Computed values

[r²SCAN] orthorhombic CuAu5Al (No. 63): Al NQCC (absolute value) = 10.5 MHz, highest Al NQR frequency = 3.05 MHz
[r²SCAN] SrRh2InSi (P4/nmm): In NQCC (absolute value) = 68.5 MHz, highest In NQR frequency = 11.4 MHz, principal EFG component V_zz at the Si site = -2.74 ×10²¹ V/m², asymmetry parameter η of the Si EFG tensor = 0.00
[r²SCAN+U] monoclinic BaCrWO6 (No. 5): Cr NQCC (absolute value) = 28.3 MHz, highest Cr NQR frequency = 14.3 MHz, principal EFG component V_zz at the W site = -16.0 ×10²¹ V/m², asymmetry parameter η of the W EFG tensor = 0.07
[r²SCAN] orthorhombic LaRuB4 (No. 55): Ru NQCC (absolute value) = 67.5 MHz, highest Ru NQR frequency = 20.1 MHz